We ran DFT (r2SCAN) on InAlN2 in R-3m and found that its V/N is 10.4 Å³/atom.
When chalcopyrite MgGeP2(110) (film thickness 8.2 Å) is calculated with rev-vdW-DF2, the electron affinity (EA) is 4.47 eV.